MACE-MPA-0 (machine-learned potential) run on Hf3V2N5 in R-3m, +1% uniaxial strain along [0001] finished: elastic strain energy = 0.843 meV per atom, uniaxial stress σ (positive in tension) = 2.486 GPa
HSE06 hybrid DFT run on GeHf3O8 in C2, +2.25% shear strain between [001] and [010] (remark: doubtful: it includes the strain energy of another functional's geometry) finished: elastic strain energy = 1.006 meV per atom
rigid-ion Morse (force field) run on Ba3O9Ti2Zr in Cmmm, -0.8% biaxial strain in the (001) plane finished: elastic strain energy = 1.671 meV per atom, half-trace of the in-plane stress tensor (compression negative) = -2.527 GPa
PET-OMAD-S (machine-learned potential) run on Ga8As5Sb3 in Cm, +0.5% uniaxial strain along [001] finished: elastic strain energy = 0.161 meV per atom, uniaxial stress σ (positive in tension) = 0.420 GPa
EAM (force field) run on Ni, +1.6% uniaxial strain along [001], other dimensions held finished: elastic strain energy = 2.095 meV per atom, uniaxial stress σ (positive in tension) = 3.829 GPa
DFT-LDA run on HfO4Sn in Cmmm, -2.25% biaxial strain in the (001) plane, other dimensions held finished: elastic strain energy = 18.67 meV per atom, half-trace of the in-plane stress tensor (compression negative) = -11.51 GPa
PET-OMat-S (machine-learned potential) run on GdO3Sc in Pnma, +1.6% uniaxial strain along [010] finished: elastic strain energy = 1.577 meV per atom, uniaxial stress σ (positive in tension) = 2.400 GPa
DFT (PBE) run on Cd4HgSe2Te3 in Imm2, +0.5% biaxial strain in the (100) plane finished: elastic strain energy = 0.327 meV per atom, half-trace of the in-plane stress tensor (compression negative) = 0.309 GPa
PET-MAD-S 1.6 (machine-learned potential) run on rosiaite-type O6PbSb2, +0.5% biaxial strain in the (11-20) plane finished: elastic strain energy = 0.382 meV per atom, half-trace of the in-plane stress tensor (compression negative) = 0.801 GPa
MACE-MPA-0 (machine-learned potential) run on In3N6Sc2Y in Cm, -2.4% biaxial strain in the (001) plane finished: elastic strain energy = 13.10 meV per atom, half-trace of the in-plane stress tensor (compression negative) = -7.094 GPa
PET-OMAD-S (machine-learned potential) run on anatase HfO2 in I41/amd, -2% biaxial strain in the (001) plane finished: elastic strain energy = 9.534 meV per atom, half-trace of the in-plane stress tensor (compression negative) = -5.598 GPa
PW91 run on Au3CuSn4 in P-3m1, -1% biaxial strain in the (0001) plane (remark: doubtful: it includes the strain energy of another functional's geometry) finished: elastic strain energy = 2.788 meV per atom
PET-OMat-S (machine-learned potential) run on N4Si2Zr in Pm, -3.6% uniaxial strain along [010] finished: elastic strain energy = 17.60 meV per atom, uniaxial stress σ (positive in tension) = -12.75 GPa
rigid-ion Morse (force field) run on MgO2Zn in R-3m, +2.25% biaxial strain in the (0001) plane finished: elastic strain energy = 10.22 meV per atom, half-trace of the in-plane stress tensor (compression negative) = 7.545 GPa
DFT (PBE) run on brookite TiO2 in Pbca, +3.6% shear strain between [010] and [001] finished: elastic strain energy = 3.068 meV per atom, shear stress component = 2.474 GPa
DFT (PBEsol) run on Ba2ClF2I in P4mm, +1% uniaxial strain along [110] finished: elastic strain energy = 0.363 meV per atom, uniaxial stress σ (positive in tension) = 0.436 GPa
DFT (PBE) run on CdO6Sn2Zn in R3, +1.2% uniaxial strain along [0001] finished: elastic strain energy = 0.534 meV per atom, uniaxial stress σ (positive in tension) = 1.539 GPa
DFT (PBE) run on C7Si6Sn in I-4m2, -2% biaxial strain in the (001) plane finished: elastic strain energy = 11.45 meV per atom, half-trace of the in-plane stress tensor (compression negative) = -8.319 GPa
PET-OMAD-S (machine-learned potential) run on BaPt2S3 in P41212, +0.8% biaxial strain in the (001) plane finished: elastic strain energy = 0.758 meV per atom, half-trace of the in-plane stress tensor (compression negative) = 0.646 GPa
r2SCAN+D3(BJ) run on Hg2S6TeZn5 in R3m, +2% biaxial strain in the (0001) plane finished: elastic strain energy = 6.034 meV per atom, half-trace of the in-plane stress tensor (compression negative) = 2.234 GPa
PBE+D3(BJ) run on Mo3S8W in Pmm2, +1.5% biaxial strain in the (010) plane finished: elastic strain energy = 6.457 meV per atom, half-trace of the in-plane stress tensor (compression negative) = 4.088 GPa
PET-OMat-S (machine-learned potential) run on PtNiGe in Pm, -1.6% biaxial strain in the (010) plane finished: elastic strain energy = 2.352 meV per atom, half-trace of the in-plane stress tensor (compression negative) = -1.755 GPa
GFN1-xTB (tight binding) run on wurtzite GaP in P63mc, +2% biaxial strain in the (10-10) plane, other dimensions held finished: elastic strain energy = 8.943 meV per atom, half-trace of the in-plane stress tensor (compression negative) = 3.037 GPa
PET-MAD-S 1.6 (machine-learned potential) run on BaAlSiH in P3m1, +1% biaxial strain in the (0001) plane, other dimensions held finished: elastic strain energy = 1.887 meV per atom, half-trace of the in-plane stress tensor (compression negative) = 1.413 GPa
DFT (PBEsol) run on cubic perovskite BaO3Ti, -1.5% biaxial strain in the (001) plane finished: elastic strain energy = 6.967 meV per atom, half-trace of the in-plane stress tensor (compression negative) = -5.758 GPa
DFT (PBEsol) run on CoOPdS in R3m, +2.4% uniaxial strain along [0001] finished: elastic strain energy = 8.592 meV per atom, uniaxial stress σ (positive in tension) = 9.012 GPa
DFT (PBE) run on O4SiSn in Cmmm, +1.6% biaxial strain in the (100) plane, other dimensions held finished: elastic strain energy = 8.193 meV per atom, half-trace of the in-plane stress tensor (compression negative) = 8.081 GPa
SevenNet-0 (machine-learned potential) run on In2Ir in Fddd, -1.6% biaxial strain in the (010) plane finished: elastic strain energy = 1.682 meV per atom, half-trace of the in-plane stress tensor (compression negative) = -0.834 GPa
CHGNet 0.3.0 (machine-learned potential) run on AlCu2GaO4 in Pnnm, -4.5% biaxial strain in the (001) plane finished: elastic strain energy = 54.24 meV per atom, half-trace of the in-plane stress tensor (compression negative) = -18.88 GPa
GFN1-xTB (tight binding) run on In4P3As in Cm, +1% biaxial strain in the (010) plane, other dimensions held finished: elastic strain energy = 2.318 meV per atom, half-trace of the in-plane stress tensor (compression negative) = 1.370 GPa
PET-OMat-S (machine-learned potential) run on NiCu3Al4 in P4/mmm, +1.5% biaxial strain in the (110) plane finished: elastic strain energy = 3.738 meV per atom, half-trace of the in-plane stress tensor (compression negative) = 3.044 GPa
DFT-LDA run on LiSbSe2 in Cm, -3% biaxial strain in the (001) plane (remark: doubtful) finished: elastic strain energy = 19.46 meV per atom